Simulation summary

According to HSE06, Al_Hf-H_i in monoclinic HfO2 [P21/c] (charge +1, spin 1/2, about C1 symmetry, nucleus: Hf with 7 O at 2.02 to 2.25 Å, 2.2 Å from the atom with the most spin) (remark: a lower, rearranged state exists; the isotropic part lacks core polarization) has a ¹⁷⁷Hf A-tensor eigenvalue of smallest magnitude of -12.0 MHz, a principal component of A(¹⁷⁷Hf) with the second-largest magnitude of -13.6 MHz and a ¹⁷⁷Hf principal hyperfine coupling constant (largest in magnitude) of -14.7 MHz.
According to HSE06, Ti_Hf in HfZrO4 [Pc] (polar orthorhombic phase, Hf and Zr in alternate (001) planes, charge -1, spin 1/2, about C1 symmetry, nucleus: Hf with 7 O at 2.04 to 2.30 Å, 3.75 Å from the atom with the most spin) (remark: hardly checked against measurements for such a metal; the isotropic part lacks core polarization) has a ¹⁷⁷Hf A-tensor eigenvalue of smallest magnitude of 1.03 MHz, a principal component of A(¹⁷⁷Hf) with the second-largest magnitude of 1.08 MHz and a ¹⁷⁷Hf principal hyperfine coupling constant (largest in magnitude) of 1.50 MHz.